{"formula": "gaseous LaMe2", "case": "name: dimethyllanthanum", "xc": "ωB97M-V//ωB97X-D3(BJ)", "weight of La-centered 6s orbitals in the vertical-ionization hole orbital [%]": 60, "weight of La-centered 5d orbitals in the vertical-ionization hole orbital [%]": 31, "hole-orbital weight outside the occupied free-atom shells (vertical ionization) [%]": 8, "√⟨r²⟩ of the orbital emptied upon vertical ionization [angstrom]": 2.3}